- ordered ZrS0.75SeTe0.25 (Cm): r2SCAN+D3(BJ) average volume per atom 25 Å³/atom
- Si7Ge4Sn3 (Cm), +2.4% (010) biaxial strain: optB88-vdW E_strain 12.26 meV atom⁻¹, average in-plane stress (tensile positive) 3.163 GPa
- Mn4N (Pm-3m): r2SCAN+rVV10 (remark: doubtful) Voigt–Reuss–Hill shear modulus 58.03 GPa, Hill-averaged Young's modulus 148.5 GPa, C11 167.2 GPa, C12 84.64 GPa, C44 72.92 GPa, polycrystalline Poisson's ratio ν (Hill average) 0.279
- In3NTe3 (P-62m): GGA-PBE frequency of the lowest Γ-point optical mode (negative values denote imaginary frequencies) -82.76 cm⁻¹
- SiPCl (P1), under uniaxial strain of -1.6% in the [001] direction: PBE+D3(BJ) (remark: doubtful: it relaxed to a cell whose proportions differ from the given one's by over 8%) direction-averaged hole mass mh (harmonic mean) 0.354 m_e, E_strain 2.151 meV atom⁻¹, uniaxial tensile stress (negative in compression) -1.612 GPa
- TaNb4CN4 (Amm2), P = 8 GPa: rev-vdW-DF2 calculated electronic band gap 0.0 eV
- WC (P63mc), on the lattice of WN: GGA-PBEsol density of states within about 0.2 eV of the Fermi energy 0.259 states/eV per atom, ⟨vF⟩ 3.831 10⁵ m/s, C11 357.9 GPa, C12 357.4 GPa, C13 257.1 GPa, C33 683.4 GPa
- ordered Sn0.125Ge0.75Si0.125 (P3m1), under uniaxial strain of +3% in the [0001] direction: GFN1-xTB (tight binding) average volume per atom 25 Å³/atom
- B2 CuZr: revPBE density of states within about 0.2 eV of the Fermi energy 1.419 states/eV per atom, ⟨vF⟩ 2.890 10⁵ m/s, maximum local spin moment 0.000 μ_B
- ordered Na0.75Li0.25S (P-6m2), under uniaxial strain of -1% in the [0001] direction: GGA-PBEsol (remark: doubtful) low-frequency dielectric constant 9
- ordered In0.5Al0.5Sb (I-42d), +2% (001) biaxial strain: GGA-PBEsol calculated electronic band gap 0.3 eV
- ordered InAs0.5Sb0.5 (P-4m2): revPBE (remark: doubtful) Voigt–Reuss–Hill shear modulus 20.92 GPa, Hill-averaged Young's modulus 53.37 GPa, C11 70.83 GPa, C12 18.17 GPa, C13 29.78 GPa, C33 59.33 GPa